[r²SCAN+rVV10] hydroxylated α-cristobalite SiO₂(101) surface with a single-silanol density of 4.9 OH/nm², etch step (*O)3Si(OH) + COF2(g) → (*O)3SiF + COF(OH)(g) (COF2 replacing OH), A = 1.63 nm² per surface cell: ΔE_ZPE for the barrier measured from the adsorbed state = -0.01 eV, zero-point energy correction to the transition-state energy, relative to the separated reactants = 0.02 eV, ΔZPE of adsorption before reaction = 0.03 eV, zero-point contribution to the reaction energy with reactants and products both at infinite separation = 0.04 eV
[r²SCAN+rVV10//rev-vdW-DF2] C₆H₆_ads on rhodium (211) (remark: the same calculation in rev-vdW-DF2 missed its lab check; the slab's lower magnetic state isn't used): adsorption energy E_ads (negative = bound) = -2.94 eV, E_f (vs. CH₄(g), H₂(g)) = 4.33 eV